First-principles data

Formula & System & Theory & Remark & Result \\
\hline
H2(ads) on NiSi2(111) with Si termination and a precoverage of 13.0 Si/nm² & surface cell area 1.15 nm² & rev-vdW-DF2 & - & net adsorbate charge (Bader partitioning of the electron density) -0.02 e; work function shift upon adsorption 0.00 eV; largest harmonic frequency of the adsorbed species 4251 cm⁻¹ \\
amorphous indium zinc oxide with an atomic In:Zn ratio of 2:1 & O atom (neighbours Zn at 1.91 Å (which has 5 O), Zn at 1.92 Å (4 O), In at 2.24 Å (4 O); 3.1 Å from the defect) at an O vacancy (charge 0; the missing O was bonded to 3 In; nearest metals In at 1.3 Å, In at 1.7 Å, In at 3.4 Å, Zn at 3.5 Å and In at 3.5 Å), spectral broadening 1 eV, measured ZnO peak used as the energy calibration standard & r2SCAN with a full core hole & such values missed their lab check; a learned potential made the glass; the structure isn't a minimum in HSE06; it may ionize in a larger cell; includes a lasting rearrangement of the glass & X-ray absorption onset E_onset at the O K edge (0.25 Mb criterion) 531.15 eV; center of gravity of the O K-edge absorption from 528 to 548 eV 538.35 eV; E_peak (O K-edge XAS, peak 1 of 2) 534.3 eV; energy position of oxygen K-edge XANES peak 2 of 2 539.6 eV \\
gaseous FeF(CO) & name: carbonylfluoroiron & binary-encounter-Bethe (BEB) theory on G0W0 levels//ωB97X-D3(BJ) & not checked against measurements & kiz (Maxwellian, Te = 2 eV) 1.9e-16 m³/s; kiz (Maxwellian, Te = 3 eV) 1.4e-15 m³/s; kiz (Maxwellian, Te = 5 eV) 8.8e-15 m³/s; kiz (Maxwellian, Te = 10 eV) 4.8e-14 m³/s \\
pristine TiN(100) & one impact of a neutral 35 eV Ar atom, incident along the normal, aimed at a point 0.1 Å from the highest Ti atom, on a line that passes 0.10 Å from Ti 0.2 Å below the top and 0.10 Å from N 2.2 Å below the top, slab at 0 K & r2SCAN molecular dynamics & not checked against measurements; one trajectory, not a mean & number of unhealed bond breaks in the slab 0.00 \\
PtF6(gas) + 2 NH3(gas) → Pt(solid) + N2(gas) + 6 HF(gas) & - & ωB97M(2) with measured sublimation enthalpies & the same calculation in ωB97M-V missed its lab check & ΔrH(298 K) -9.75 eV \\
activated complex for nitrogen diffusion into the (100) face of molybdenum & θ_N = 1.3 atoms/nm², between the lowest energy minima in the depth ranges 0–2.15 Å and 2.15–4.3 Å & rev-vdW-DF2 & - & Δz of N from the topmost clean-surface atoms (positive outward) -3.85 Å; d_min(N–Mo) 1.95 Å; q_Bader(N) -1.34 e \\
non-crystalline SiO2 with free OH at an areal density of 1.4 nm⁻² & etch step (*O)2SiF2 + HF(g) → (*O)SiF3 + *OH (HF breaking the Si-O back bond, with a neighbouring group of the surface as the proton's relay; once the site has reacted with 1 HF), fourfold-coordinated Si, initially 1.58/1.58 Å from its F neighbors and 1.59/1.60 Å from its O neighbors, 1.60 Å bond dissociates, 1.45 nm² simulation cell & transition-state theory on HSE06-D3(BJ)//r2SCAN+rVV10 with a ωB97M-V cluster correction & r2SCAN+rVV10 missed its lab check on barriers; in some methods the barrier is that of a needless saddle; one patch of a glass that a learned potential made; one site of one small amorphous model; other bonds change too; the surface is metastable, as it has a lower form & log10 of the forward rate constant (s⁻¹) at 25 °C, starting from the adsorbed reactant -10.9; log10 of the forward rate constant (s⁻¹) at 250 °C, starting from the adsorbed reactant -0.7 \\
clean (101) face of TiO2 in the anatase structure & surface Ti atom (bonded to 5 O, and to Cl of the adsorbate; 0.8 Å below the adsorbate-free surface's top heavy atom) beside intact adsorbed SiMe3Cl, 0.86 nm⁻² coverage & r2SCAN ΔSCF on r2SCAN+rVV10 geometries & its lab check passed, but had no case like this; at best metastable, as a reacted form is lower; less sure for a transition metal in a compound & EB(Ti 2p3/2) − EB(substrate Ti 2p3/2) -0.06 eV; initial-state term of ΔEB(Ti 2p3/2) relative to the substrate line -0.24 eV; relaxation contribution to the Ti 2p3/2 chemical shift with respect to the substrate peak 0.18 eV \\